| formula | symmetry | method | average Bader volume of Co [Å3] | average Bader volume of Fe [Å3] | average Bader volume of P [Å3] | average Bader volume of O [Å3] |
|---|---|---|---|---|---|---|
| CoFeO(PO4) | Pnma | r²SCAN+U | 9.5 | 7.8 | 2.7 | 13.5 |